Computed values

Formula	Case	Functional	Remark	Result
N at the bcc Mo Σ17 (530)[001] symmetric tilt grain boundary	areal solute density 1/0.87 nm⁻²	RPBE	the same calculation in r2SCAN missed its lab check	min E_seg vs. interstitial solute in bulk Mo (E_seg < 0: segregation favored) -1.79 eV
Pt(111) (clean surface)	reaction [C4H9S]* + MoO2Cl2 → Cl* + [C4H9S]MoO2Cl at a full inhibitor layer of butanethiol (bound by BuSH → C4H9S* + ½ H2; 5.4 per nm²), less one molecule per cell,, 1.67 nm² surface unit cell, gas-phase pressure of 10 Pa	transition-state theory on r2SCAN+rVV10	not checked against measurements; from a constrained structure, not a true saddle; the adsorbed precursor is ionized, so this holds only at about one per cell; the products lie above the transition state; the top may be a constrained point on the way into the layer; with estimated vibrations	Arrhenius activation energy for reaction from the adsorbed state (400 °C) 0.93 eV; log10(A / s⁻¹) for the reaction from the adsorbed state at 400 °C 12.2; log10[k(400 °C)/s⁻¹] for the adsorbed precursor state reacting 5.2
O interstitial in amorphous In-Zn-O (In:Zn = 1:1)	-	HISS	a learned potential made the glass; not checked against measurements, and a related check on crystals missed	standard deviation of the (0/-2) charge transition level over sites 0.13 eV; site-to-site spread (1σ) in the (0/-2) defect level position above Ev 0.15 eV
gas-phase dissociative electron attachment e⁻ + InH(OEt) → InH + OEt⁻	-	PBE0-D3(BJ)//ωB97X-D3(BJ)	not checked against measurements	thermodynamic energy threshold E_thr at 0 K 0.27 eV
ferromagnetic Co(0001) with one Co atom at a depth of 1.9 Å replaced by Ga	-	r2SCAN+rVV10 on rescaled rev-vdW-DF2 geometries	the same calculation in rev-vdW-DF2 missed its lab check on pure metals	reaction energy for substituting Ga for Co, consuming GaH3(g) and releasing 3/2 H2(g) and ferromagnetic Co(s) -1.63 eV; energy of segregation from the corresponding site 4.0 Å deep to this site (negative if favorable) 0.18 eV
Zn-Zr co-doped wurtzite AlN with 16.7% Zn and 16.7% Zr on the cation sites	(0001) film, εxx = εyy = +1%, single SQS cell (Al32Zn8Zr8N48)	r2SCAN+rVV10	not checked against measurements	cell parameter a 3.253 angstrom; c lattice parameter 5.012 angstrom
initially clean Al(110) after adsorption of 8.9 Br atoms per nm²	reaction HBr(g) → Br(surface) + 1/2 H2(g), A = 0.90 nm² per surface cell	r2SCAN+rVV10	this method missed its lab check; a rebuilt layer, which a real surface needn't reach	integral reaction energy at this coverage, averaged from zero coverage -1.55 eV
germanium	N_Ge, charge-state-specific ground-state geometry	r2SCAN meta-GGA	-	principal value of the isotropic elastic dipole tensor, P, for q = +1 and EF = E_VBM (positive = expansive) -10.5 eV
elementary step CH3NCH2* → CH3NCH* + H* on the Al-terminated (110) surface of γ-TiAl	-	harmonic transition-state theory on rev-vdW-DF2	this method missed its lab check on barriers	log10 of the forward rate constant in s⁻¹ at 200 °C 10.7; log10 of the forward rate constant in s⁻¹ at 300 °C 11.2; log10 of the forward rate constant in s⁻¹ at 400 °C 11.5; log10 of the site-normalized backward rate constant in s⁻¹ at unit coverages, 300 °C 5.9; log10 γ at 300 °C, γ = reaction probability per gas-surface collision 0.0
amorphous In-Ga oxide (In:Ga = 3:1)	O atom (bonded to 4 In; 3.80 Å from the defect) at interstitial H (charge -1; as H on metal; nearest metals In at 1.8 Å, In at 2.2 Å, In at 2.5 Å, In at 3.0 Å and In at 3.1 Å)	r2SCAN meta-GGA	not checked against measurements; a learned potential made the glass; usually not the lowest form at this charge; without the cell's charged background, about 0.2 eV higher per unit of positive charge; with the core hole its sign may differ	initial-state O 1s core-level binding energy shift relative to the O average in the defect-free film -0.20 eV; initial-state O 1s core-level binding energy shift relative to the same atom in the defect-free structure 0.02 eV
amorphous oxide with a metal composition of In:Ga:Zn = 5:1:6	O atom (of a hydroxyl; neighbours Zn at 2.03 Å (which has 4 O), In at 2.25 Å (6 O), In at 2.33 Å (6 O); H at 0.971 Å; 0.97 Å from the defect) at interstitial H (charge +1; as a hydroxyl; nearest metals Zn at 2.4 Å, Zn at 2.6 Å, In at 2.7 Å, In at 2.9 Å and Zn at 3.0 Å), broadened by 1 eV, energy scale aligned to the experimental peak of ZnO	LAK with a full core hole on r2SCAN geometries	not checked against measurements; a learned potential made the glass	absolute height of the 1st of 2 peaks in the oxygen K-edge absorption spectrum 1.53 Mb; X-ray absorption cross-section σ at the 2nd of 2 O K-edge peaks 0.87 Mb
H_i near the a-Al2O3/a-InGa3Zn2O8 interface	site in a-Al2O3 at 5.7 Å from interface no. 2, bound to 1 O in the +1 state and to 2 Al in the -1 state	TASK	one site in one model; a metastable level in HSE06; its depth differs with its charge; the same calculation in HSE06 missed its lab check	ε(0/-1) − E_VBM, a-InGa3Zn2O8 1.28 eV